Calculated properties

CdPbSn2Be2Se6 [Pm, #6] by PBEsol -> mean distance from Pb to its 7 nearest neighbours 3.120 Å, mean distance from Cd to its 7 nearest neighbours 3.053 Å
Au5Ga2Pb2 [C2/m, #12] by r2SCAN -> mean distance from Pb to its 7 nearest neighbours 3.023 Å
SrPb2Sn3Se9 [C2] by PBEsol -> mean distance from Pb to its 7 nearest neighbours 3.216 Å, mean distance from Sr to its 7 nearest neighbours 3.180 Å